Simulation summary

Q: What does HSE06 give for CaSn2O3 (Pcca)?
A: The theoretical lowest direct bandgap is 2.95 eV and the theoretical band gap including spin-orbit coupling is 2.61 eV.

Task: estimate the HSE06 result for Sr2Al2O5 (Ima2, #46).
Answer: theoretical lowest direct bandgap 4.56 eV

Q: What does HSE06 give for CsDy5S8 (C2/m) (remark: 4f levels left out)?
A: The theoretical lowest direct bandgap is 3.12 eV and the theoretical band gap including spin-orbit coupling is 2.95 eV.

Task: estimate the r2SCAN+rVV10 result for BeZnSn2As4 (I-4, #82).
Answer: theoretical lowest direct bandgap 0.83 eV and theoretical band gap including spin-orbit coupling 0.72 eV

Task: estimate the HSE06 result for hexagonal InGaO3 (P63/mmc).
Answer: theoretical lowest direct bandgap 3.54 eV, crystallographic density Dx 6.73 g/cm3 and energy above the convex hull of competing phases 10 meV atom⁻¹
When InGaO3 (β-Ga2O3 type, C2/m) is measured, the band gap is 3.3 eV (approximate).

Task: estimate the r2SCAN+U result for Ca7YCo2O12 (R3).
Answer: theoretical lowest direct bandgap 1.51 eV

Task: estimate the HSE06 result for CaTi2SnO6 (Pmn21, #31).
Answer: theoretical lowest direct bandgap 2.17 eV, theoretical band gap including spin-orbit coupling 2.17 eV, crystallographic density Dx 4.89 g/cm3 and energy above the convex hull of competing phases 111 meV atom⁻¹

Task: estimate the HSE06 result for Pb2Bi2Te5 (P-3m1, #164).
Answer: theoretical lowest direct bandgap 1.02 eV and theoretical band gap including spin-orbit coupling 0.00 eV

Q: What does HSE06 give for Gd3ONSe2 (C2/m, #12)?
A: The theoretical lowest direct bandgap is 2.77 eV and the theoretical band gap including spin-orbit coupling is 2.68 eV.

Q: What does HSE06 give for Ag2CdGeTe3Se (Cm, #8)?
A: The theoretical lowest direct bandgap is 0.56 eV and the theoretical band gap including spin-orbit coupling is 0.39 eV.

Q: What does HSE06 give for RbLaW2O8 (C2/m, #12)?
A: The theoretical lowest direct bandgap is 5.24 eV.

Task: estimate the HSE06 result for Cu2Cd3P10 (R3m, #160).
Answer: theoretical lowest direct bandgap 1.66 eV

Q: What does HSE06 give for LaB2O4Cl (P-1, #2)?
A: The theoretical lowest direct bandgap is 6.66 eV.

Task: estimate the HSE06 result for seligmannite (PbCuAsS3).
Answer: theoretical lowest direct bandgap 1.70 eV and theoretical band gap including spin-orbit coupling 1.25 eV
In the lab, PbCuAsS3 (Pmn21) shows a band gap of 1.33 eV (295 K) and a band gap of 1.31 eV (orthorhombic).

Q: What does HSE06 give for AgZnGaTe3 (P-4, #81)?
A: The theoretical lowest direct bandgap is 1.20 eV and the theoretical band gap including spin-orbit coupling is 0.96 eV.

Q: What does HSE06 give for Bi3Ga5O12 (Ia-3d, #230)?
A: The theoretical lowest direct bandgap is 4.56 eV and the theoretical band gap including spin-orbit coupling is 3.78 eV.